Simulation summary

* an O vacancy with added 2 F near the interface of amorphous SiO2 on amorphous InGaZnO4, 1.3 Å into the amorphous InGaZnO4 from interface 1: DFT-HSE06 (remark: one site in one model; shallow levels aren't counted) stable charge q between the valence and conduction band edges of a-InGaZnO4 0.00 e